crystal & case & functional & remark & ε$_{∞}$,aa & b-axis optical permittivity & high-frequency relative permittivity parallel to the c axis \\
\hline
anatase modification of TiO$_{2}$ & (112)-oriented film under +3% biaxial strain, space group C2/c, axes of the ideal anatase cell with a ≤ b & PBEsol on r2SCAN+rVV10 geometries & this method missed its lab check & 6.89 & 6.89 & 6.40 \\